Within r2SCAN+rVV10, one Ne atom in Ta2O5 glass (at rest in the lowest-energy site of one cell, centered 3.07 Å from the nearest atom of the pristine glass, shortest contact Ne–O 3.07 Å) (remark: a learned potential made the glass) is found to have a Bader charge on Ne of -0.01 e, a largest shift in position of a host atom of 0.01 Å and a glass strain energy of 0.00 eV.

Within r2SCAN+rVV10, one Ne atom in ZrSiO4 glass (at one cell's bottleneck, in a ring of 2 Zr, 4 Si and 6 O atoms, centred 1.61 Å from the nearest atom of the undisturbed glass, closest contact Ne to O 2.32 Å, at the transition state) (remark: a learned potential made the glass) is found to have a Bader charge on Ne of -0.04 e, a largest shift in position of a host atom of 0.72 Å and a glass strain energy of 0.63 eV.